DFT results

formula	space group	system	functional	remark	formation enthalpy [eV]
In2Ga4PAs5	Cm	neutral Ga vacancy (site 3 of 4), 36-atom cell, from the pure elements	LDA	doubtful: it includes the strain energy of another functional's geometry	3.65
orthorhombic In7AlAs8	Pmm2	neutral vacant In site (site 4 of 5), 32-atom cell, from the pure elements	LDA	doubtful: it includes the strain energy of another functional's geometry	3.58
rhombohedral La3P2	R-3m	neutral vacant La site (3-fold site), 35-atom cell, P-rich	SevenNet-l3i5 (machine-learned potential)	-	0.18
Ta4CrFe3	P4/mmm	neutral C interstitial, 32-atom cell, from the pure elements	PBEsol	-	-0.54
tetragonal Pt8Ag	I4/mmm	neutral vacant Pt site (next to 10 Pt), 27-atom cell, Pt-rich	PBEsol	-	1.56
monoclinic ZrNi3Ge2Si2	Pm	neutral Si on the Ge site (6-fold site), 32-atom cell, from the pure elements	LDA	doubtful: it includes the strain energy of another functional's geometry	-0.52
orthorhombic FeCo2PtNi4	Pmmm	neutral vacant Ni site (next to 4 Co, 4 Fe and 4 Ni), 32-atom cell, from the pure elements	r²SCAN+rVV10	-	2.10
SnSi2N4	Cc	neutral Sn vacancy, 28-atom cell, from the pure elements	SOGGA11	-	7.64
PbBiO2F	P21/m	neutral O vacancy (next to 3 Bi and 1 Pb), 30-atom cell, from the pure elements	r2SCAN	-	3.84
In4GaBAs6	P1	neutral In vacancy (site 2 of 4), 36-atom cell, from the pure elements	r²SCAN+D4	doubtful: it includes the strain energy of another functional's geometry	3.19
orthorhombic Ni6In2SnSb	Pmm2	neutral vacant Ni site (next to 2 In, 6 Ni, 2 Sb and 1 Sn), 30-atom cell, from the pure elements	LDA	doubtful: it includes the strain energy of another functional's geometry	-0.16
Rb2AgBr3Cl	Amm2	neutral Cl vacancy, 28-atom cell, from the pure elements	PET-MAD-S 1.6 (machine-learned potential)	-	1.24
cubic ScFeZn4	F-43m	neutral vacant Sc site, 24-atom cell, from the pure elements	PBEsol	-	3.16
triclinic CaAl3Ge	P1	neutral vacant Al site (site 2 of 3), 25-atom cell, from the pure elements	r2SCAN	doubtful: it includes the strain energy of another functional's geometry	0.44
tetragonal ZrMnGa5	P4/mmm	neutral Zr on the Ga site (11-fold site), 28-atom cell, from the pure elements	r2SCAN	-	0.21
tetragonal La5CoSn	P4/mmm	neutral Co on the Sn site, 28-atom cell, from the pure elements	HSE06	doubtful: it includes the strain energy of another functional's geometry	4.00